Computed values

ZnTi$_3$N [Pm$\bar{3}$m, No. 221] was studied in DFT (r2SCAN), where its density equals 5.43 g/cm³, its E$_{compound}$ − E$_{competing}$ phases equals 23 meV/atom, its crystal binding energy relative to isolated atoms equals 5.04 eV/atom and its density of states at the Fermi energy equals 0.61 per eV per atom.
TiCuGd$_2$O$_6$ [P2$_1$/c, No. 14] was studied in r2SCAN+U, where its density equals 7.40 g/cm³ and its E$_{compound}$ − E$_{competing}$ phases equals 33 meV/atom.
Ti$_3$Mn$_5$Ge$_2$O$_{20}$ [P2/c, No. 13] was studied in r2SCAN+U (remark: the magnetic order is undecided), where its magnetic moment equals 0.10 Bohr magnetons per atom.
Pt$_4$Ge$_3$As$_2$Te$_3$(10$\bar{1}$1) surface [R3, No. 146] was studied in r2SCAN+rVV10, where its E$_{surf}$ equals 1.09 J m-2.
The (001) surface of BeSiS3 [C222] was studied in r2SCAN+rVV10, where its E$_{surf}$ equals 0.48 J m-2.
Within r2SCAN+rVV10, Al$_6$Sb$_4$Te$_3$ [Imm2, No. 44] is found to have a formation energy from the elements of -0.31 eV/atom.
Within DFT (r2SCAN), Ga$_3$Be$_2$BO$_8$(02$\bar{2}$1) surface [R3, No. 146] is found to have an E$_{surf}$ of 1.42 J m-2.
Within DFT (r2SCAN), the (010) surface of Cd2Se3S [P21] is found to have an E$_{surf}$ of 0.31 J m-2.
Within DFT (r2SCAN), V4Au5N3 [P-6m2] is found to have a calculated band gap of 0.00 eV.
Ga$_4$MnAs$_4$Se [R3m, No. 160] was studied in hybrid DFT (HSE06), where its calculated direct band gap equals 1.15 eV, its density equals 5.04 g/cm³ and its E$_{compound}$ − E$_{competing}$ phases equals 33 meV/atom.
Within DFT (r2SCAN), TbOCl [P4/nmm, No. 129] is found to have a lattice thermal conductivity along the a axis at room temperature from the Boltzmann transport equation with r2SCAN of 7.63 W m⁻¹ K⁻¹, a lattice thermal conductivity along the b axis at room temperature (BTE, r2SCAN) of 7.63 W m⁻¹ K⁻¹, a c-axis κ$_{lat}$ at room temperature from first-principles Boltzmann transport (r²SCAN) of 1.57 W m⁻¹ K⁻¹, a phonon mean free path at 50% cumulative lattice thermal conductivity at room temperature (BTE, r2SCAN) of 10.3 nm, an average LTC at room temperature excluding isotope scattering, from r2SCAN Boltzmann transport calculations of 5.64 W m⁻¹ K⁻¹ and a 4ph scattering rate Γ$_{4ph}$ normalised by the total rate for heat-carrying modes at room temperature (BTE with r2SCAN force constants) of 10.0 %.
Ti$_8$O$_{13}$ [R$\bar{3}$, No. 148] was studied in r2SCAN+U, where its magnetic moment equals 0.00 Bohr magnetons per atom.
Within DFT (r2SCAN), TiPb$_4$Ge$_3$O$_{12}$ [R$\bar{3}$m, No. 166] is found to have a density of 9.26 g/cm³ and a crystal binding energy relative to isolated atoms of 4.83 eV/atom.
SnIn$_2$Cd [P4/mmm, No. 123] was studied in DFT (r2SCAN), where its density equals 7.47 g/cm³, its crystal binding energy relative to isolated atoms equals 2.20 eV/atom and its density of states at the Fermi energy equals 0.44 per eV per atom.
Within an index that was given by hand, CaF2-type NiSi$_2$ (gap: HSE06) (remark: with an index that was given by hand) is found to have a mask ΔBF between two pitches of 13.6 nm, a thickness giving an optical density (OD) of 3 at a wavelength of 193 nm of 40 nm, an image contrast of the mask's dense lines of 91.0 %, a n (film, λ = 193 nm) of 1.00 and an imaginary part of the film's refractive index at 193 nm of 2.75.
Within AMSET without the carriers' screening of phonons (r2SCAN's bands fitted to HSE06's, with spin-orbit coupling), PbPdTi [F$\bar{4}$3m, No. 216] (temperature: 600, bands: hse06, carriers: electrons, doping: 19) is found to have an AMSET-predicted Seebeck coefficient α at 600 K for 10¹⁹ cm⁻³ electron doping of -464 μV K⁻¹, an AMSET-calculated power factor (PF) at 600 K, maximised over electron concentration of 73.1 μW/(cm K²), an AMSET power factor at 600 K and optimal electron doping along the most favourable axis of 73.1 μW/(cm K²), an AMSET n-type PF_best/PF_worst at 600 K and the optimal doping for the best axis of 1.0 and a zT_max (n-type, 600 K, assumed κ$_{lat}$) of 1.84.